Simulation summary

| compound | symmetry | system | functional | E_vac − EF [eV] |
|---|---|---|---|---|
| tetragonal Al2MgRh3 (100) | No. 123 | terminated by 3 Rh over MgAl2 | DFT (r2SCAN) | 4.07 |
| Sc4Pt3Zn | R-3m | (10-11) surface, ending in Sc over Pt, Sc, Pt, Sc and Pt | DFT (r2SCAN) | 3.28 |
| tetragonal CuNbRh2 (001) | No. 123 | terminated by NbCu over 2 Rh | DFT (r2SCAN) | 4.16 |
| double perovskite CuO6OsSr2 (001) | - | terminated by CuOsO4 over O | DFT (r2SCAN) | 5.31 |
| antiperovskite Fe3NRh (110) | - | terminated by FeRhN over 2 Fe | DFT (r2SCAN) | 4.26 |
| NbWMo2B4 | Amm2 | (001) surface, ending in 2 B over 2 Mo | DFT (r2SCAN) | 4.70 |
| rhombohedral C5Ti8 (10-11) | No. 166 | terminated by 2 C over 4 Ti | DFT (r2SCAN) | 5.43 |
| tetragonal Al4CoMn3 (001) | No. 123 | terminated by Mn over Al, Mn and Al | DFT (r2SCAN) | 3.74 |
| hexagonal Ir6TaW (10-11) | No. 187 | terminated by TaIr over 2 Ir | DFT (r2SCAN) | 4.46 |
| MgPd3Al2 | P4/mmm | (103) surface, ending in Pd over MgPdAl2 | DFT (r2SCAN) | 4.62 |
| La6Co13Sn | I4/mcm | (001) surface, ending in Sn over 2 La | DFT (r2SCAN) | 4.63 |
| hexagonal AuGaHf (10-10) | No. 187 | terminated by Au over Hf | DFT (r2SCAN) | 5.15 |
| Rh2AuSn4 | R-3m | (01-12) surface, ending in Sn over Au | DFT (r2SCAN) | 4.38 |
| orthorhombic Al4CeNi (100) | No. 63 | terminated by Al4CeNi over Al4CeNi | DFT (r2SCAN) | 3.99 |
| tetragonal MoP (101) | No. 109 | terminated by half a plane of P over P and Mo | DFT (r2SCAN) | 5.33 |
| monoclinic Au2IrLa4Pt (001) | No. 10 | terminated by half a plane of Au over 2 La | DFT (r2SCAN) | 3.57 |
| tetragonal BLaMn2Si2 (001) | No. 123 | terminated by La over Si | DFT (r2SCAN) | 2.65 |
| orthorhombic Ba3Bi4Li4 (100) | No. 71 | terminated by Ba3Bi4Li4 over Ba3Bi4Li4 | r2SCAN+rVV10 | 3.27 |
| Mn2Al9 | P21/c | (001) surface, ending in half a plane of Al over 3 Al | DFT (r2SCAN) | 4.11 |
| orthorhombic CuF5PdRb (110) | No. 74 | terminated by half a plane of RbF over 2 F | DFT (r2SCAN) | 5.34 |
| tetragonal Ag2CuSe4Sn (110) | No. 82 | terminated by AgCuSe2 over Se | r2SCAN+rVV10 | 5.69 |
| hexagonal Mg3PtY3Zn2 (0001) | No. 189 | terminated by Y3Pt over Mg3Zn2 | DFT (r2SCAN) | 3.15 |
| rhombohedral AlCTi2 (0001) | No. 160 | terminated by Al over Ti | DFT (r2SCAN) | 4.24 |
| ZrNb2C3 | Immm | (101) surface, ending in NbC over NbC | DFT (r2SCAN) | 3.73 |